Simulation summary

Crystal & Symmetry & Functional & Crystallographic density Dx [g/cm³] & Decomposition energy (negative if stable) [meV per atom] & E_coh [eV per atom] \\
\hline
Pb5ThHf4O15 & R3c & r²SCAN & 9.86 & 77 & 6.27 \\